Simulation summary

harmonic transition-state theory on RPBE//rev-vdW-DF2 predicts that the elementary step SiH$_{2}$I$_{2}$* → SiH$_{2}$I* + I* on tetragonal MoSi$_{2}$(112) (Si termination) with PF$_{3}$ pre-adsorbed at 4.0 per nm² (periodic surface cell of 1.24 square nanometres) (remark: the layer has a lower arrangement that the search missed; the surface itself rearranges; counts from the reactant's rearranged layer; the top may be too high, as its layer is in a higher form than the reactant's; the search may have missed a lower arrangement of the layer; any barrier to entering the layer is left out; only an estimate, as no saddle converged) has a common logarithm of the reaction probability per surface collision from the gas phase at 300 °C, layer blocking not included of -15.7.
r²SCAN with semicore states gives a Zn atom (bonded to 4 O at 1.89 to 2.04 Å) in a-In-Zn-O (cation ratio In:Zn = 1:5) (quenched structure 4, no defects) (remark: such values missed their lab check; a learned potential made the glass; the sign means little, as η is near 1) a ⁶⁷Zn quadrupole coupling C_Q (eQV_zz/h) of 26.4 MHz.
optB88-vdW//rev-vdW-DF2 gives CH$_{3}$CH$_{2}$CH$_{2}$CH adsorbed on CoSi$_{2}$(110) exposing both Co and Si atoms (remark: the same calculation in rev-vdW-DF2 missed its lab check) a formation energy with CH$_{4}$(g) and H$_{2}$(g) as reference states of 2.00 eV.
DD-r²SCAN gives Se on O's site in bixbyite In2O3 (space group Ia-3) (net spin 1 μB at charge +3 and 0 μB at charge +2, in a metastable form at charge +2) (remark: it has rearranged away from the named sites; one charge is never the lowest (negative U); such values missed their lab check) a Franck–Condon relaxation energy in charge state +3 after a vertical transition from charge state +2 of 1.12 eV, a HR factor, q = +3, starting at the q = +2 geometry of 58, a ħΩ (charge +3, +3/+2 configuration coordinate) of 17 meV, a Franck–Condon relaxation energy in charge state +2 after a vertical transition from charge state +3 of 1.37 eV, a HR factor, q = +2, starting at the q = +3 geometry of 69 and a ħΩ (charge +2, +3/+2 configuration coordinate) of 18 meV.